near-interface Ge vacancy in SiO$_2$/Ge(001), 2.0 Å into Ge from interface 1, 4-fold Ge-coordinated site by HSE (remark: one site in one model; one charge is only metastable; not converged with the cell's size; this method missed its lab check) -> -2/-3 CTL with respect to the VBM of Ge 1.04 eV, thermodynamic transition level (-2/-3), energy below the conduction band minimum of Ge -0.38 eV, (-2/-3) charge transition level above the a-SiO$_2$ VBM 4.43 eV, thermodynamic transition level (-2/-3), energy below the conduction band minimum of amorphous SiO$_2$ 3.04 eV, -3/-4 CTL with respect to the VBM of Ge 1.16 eV, thermodynamic transition level (-3/-4), energy below the conduction band minimum of Ge -0.49 eV
interstitial H near the GeO$_2$/Ge(110) interface, Δz = 7.7 Å into Ge from interface 1, 2 Ge bonded in the +1 state, 1 Ge in the -1 state by r²SCAN (remark: one site in one model; one charge is only metastable; its depth differs with its charge; the same calculation in HSE06 missed its lab check) -> 0/-1 CTL with respect to the VBM of Ge -0.05 eV
interstitial H near the Al$_2$O$_3$/Ge(001) interface, 0.3 Å into the Ge from interface 2, the lower (001) face of Ge against Al2O3, bonded to 1 O at charge +1, bonded to 1 O at charge -1 by HSE (remark: one site in one model; one charge is only metastable; its rebonding leaves an atom further out short of a bond; this method missed its lab check) -> +1/0 CTL with respect to the VBM of Ge 2.31 eV, thermodynamic transition level (+1/0), energy below the conduction band minimum of Ge -1.64 eV, (+1/0) charge transition level above the a-Al$_2$O$_3$ VBM 4.56 eV, thermodynamic transition level (+1/0), energy below the conduction band minimum of amorphous Al$_2$O$_3$ 0.88 eV
a Ge vacancy near the interface of HfO2 on Ge(001), 3.2 Å into the Ge from interface 1, the upper (001) face of Ge against HfO2, at a site bonded to 4 Ge by TASK (remark: one site in one model; a metastable level in HSE06; includes a wider rearrangement of the stack; not converged with the cell's size; the same calculation in HSE06 missed its lab check) -> 0/-1 CTL with respect to the VBM of Ge 0.57 eV